1. CSi (P63mc, No. 186), O_i at the Si-terminated core of the 90° Shockley partial of a basal-plane dislocation, 4H polytype, Burgers vector 1/3⟨1-100⟩, line along ⟨11-20⟩, glide plane (0001), core structure: glide set, with the double-period reconstruction, one defect per 12.3 Å of line: DFT (r2SCAN) shortest bond length of O at the dislocation core in the 0 charge state 1.58 Å, q_Löwdin(O) at the dislocation core, defect charge q = 0 -0.82 e, core-centre distance of the minimum-energy site, charge 0 1.3 Å, excess Voronoi cell volume in the defect-free core at its preferred segregation site (charge state 0) 5.8 %